Computed values

r2SCAN run on non-crystalline Ga-Zn oxide of metal composition Ga:Zn = 1:5, Zn atom (bonded to 4 O; 4.00 Å from the defect) at an O vacancy (charge 0; the missing O was bonded to 1 Ga and 3 Zn; nearest metals Zn at 1.3 Å, Zn at 1.6 Å, Zn at 1.8 Å, Ga at 2.3 Å and Zn at 3.3 Å) (remark: such values missed their lab check; a learned potential made the glass) finished: ⁶⁷Zn C_Q = -26.2 MHz, EFG asymmetry parameter η = 0.51
HSE06 run on wurtzite AlN (space group P63mc), interstitial Zr, in the lowest form on its migration path (remark: not checked against measurements) finished: minimum principal component of the elastic dipole tensor, charge state +2, Fermi level at the valence band maximum (positive for expansion) = 22.9 eV, intermediate principal value of the force dipole tensor (elastic dipole, positive for dilation of the crystal) in the +2 charge state, EF at the valence band top = 23.6 eV, maximum eigenvalue of the elastic dipole tensor Pij for q = +2 and EF = E_VBM (positive = expansive) = 42.9 eV
ωB97M-V//ωB97X-D3(BJ) run on gaseous TeH(SMe), name: hydrido(methanethiolato)tellurium finished: E(cation, optimized) − E(cation, neutral geometry) = -0.56 eV
r2SCAN+rVV10 run on (0001) surface of fluorinated α-Al2O3, 15.3 bridging fluorine atoms per nm², with a further 5.8 HF per nm² adsorbed, 1.37 nm² surface cell (remark: a rebuilt layer, which a real surface needn't reach; from a provisional projection) finished: mean ICOHP of the intact back bonds to F, O before the modification (lifted surface Al bonded to 2 F of the added atoms) = -5.36 eV, mean ICOHP of the intact back bonds to F, O after the modification (lifted surface Al bonded to 2 F of the added atoms) = -5.22 eV
r2SCAN run on bixbyite In2O3 (space group Ia-3, no. 206), oxygen vacancy (V_O), q = +2 (remark: such values missed their lab check) finished: initial-state shift in O 1s core-electron binding energy (ΔCEBE) from its perfect-crystal value, for a single atom 3.7 Å from the defect center = 0.76 eV
RPBE//rev-vdW-DF2 run on CHNH2* → NH2* + CH* on Si-terminated TaSi2(10-12) (remark: not checked against measurements; the surface itself rearranges) finished: ΔrE for separately adsorbed species = -1.33 eV
B2GP-PLYP-D3(BJ)//ωB97X-D3(BJ) run on gas-phase dissociative ionization e⁻ + FeCp → Fe⁺ + Cp + 2 e⁻ (remark: not checked against measurements; a ground state's spin is unsure) finished: thermodynamic threshold energy at 0 K = 10.25 eV
r2SCAN+rVV10 run on amorphous hydrogenated silicon carbonitride (a-SiCN:H) containing 39 at.% hydrogen (Si36N22C28H54 model), reaction Si-N + HF → Si-F + H-N of one molecule with one Si-N bond, at one representative 1.72 Å Si–N bond, attacked Si coordinated by 3 N and 1 C, leaving N by 1 H and 2 Si at 118° and 128° to that bond (remark: this method missed its lab check on reaction energies; the glass is a bond-switching model) finished: ΔG of reaction at 25 °C, 1 bar per gas = 0.07 eV, ΔG of reaction at 400 °C, 1 bar per gas = 0.63 eV, ΔG of reaction at 900 °C, 1 bar per gas = 1.36 eV
scalar-relativistic MP2 run on P + W system (two neutral atoms in free space), lowest state identified, atoms colliding head-on, vs. initial relative kinetic energy (remark: not checked against measurements) finished: turning-point distance for a collision energy of 1000 eV = 0.571 Å
r2SCAN+rVV10 run on HfO2 (polar orthorhombic, Pca2_1) co-doped with Gd on 12.5% and Si on 6.25% of cation sites, with charge-compensating vacancies on 3.12% of the O sublattice, unstressed, disorder represented by a single Hf26Gd4Si2O62 quasirandom cell (remark: the polar phase is strongly distorted) finished: average Born effective charge of Gd = 4.01 e, average Born effective charge of Hf = 5.13 e, average Born effective charge of Si = 3.68 e, average Born effective charge of O = -2.53 e
HSE06-D3(BJ)//r2SCAN+rVV10 run on Si(100)-(2×1):H with one H per dimer atom, reaction PH3 → PH2* + H* (opening one of the surface's Si-Si bonds), 1.18 nm² supercell (remark: not checked against measurements) finished: reaction energy from the separated reactants to the adsorbed products = -0.41 eV
r2SCAN+rVV10 run on β-Si3N4(0001) with 6.0 OH and 6.0 NH per nm², reaction O-H* + Hf(NMe2)4 → O-Hf(NMe2)3* + HNMe2 (Hf(NMe2)4 = tetrakis(dimethylamido)hafnium) at a full inhibitor layer of bis(dimethylamino)dimethylsilane (bound by SiMe2(NMe2)2 + H* → SiC4H12N* + C2H7N; 2.0 per nm²), less one molecule per cell,, 1.50 nm² cell (remark: not checked against measurements; the slab has a lower form) finished: reaction energy from the separated reactants to the adsorbed products = -1.82 eV
B3LYP-D4/C-PCM with no outer waters run on Cu(N2H4)(H2O)2⁺ (aq), T-shaped, singlet, ligand bound by 1 amine N; ligand, in any protonation state: hydrazine finished: Cu–N_amine bond distance = 1.953 Å, d_min(Cu–OH2) = 1.944 Å, maximum Cu–O(water) bond length = 2.518 Å
ωB97M-V//ωB97X-D3(BJ) run on gas-phase dissociative ionization e⁻ + AlH2(nBu) → AlH(nBu)⁺ + H + 2 e⁻ (remark: not checked against measurements) finished: thermodynamic threshold energy at 0 K = 9.49 eV
PW6B95-D3(BJ)//ωB97X-D3(BJ) run on entrance-channel complex of the gas-phase RhCl3 + H → RhCl2 + HCl abstraction, spin-1/2 state (remark: not checked against measurements; a ground state's spin is unsure) finished: H(298 K) − ΣH(free reactants, 298 K) = -246.9 kJ/mol
r2SCAN with semicore states run on low-density a-InGaZnO4 (ρ = 5.53 g/cm³), O atom (bonded to 2 Ga at 1.77 to 1.78 Å), pristine, quenched model 7 (remark: such values missed their lab check; a learned potential made the glass) finished: NQCC C_Q for ¹⁷O = 5.02 MHz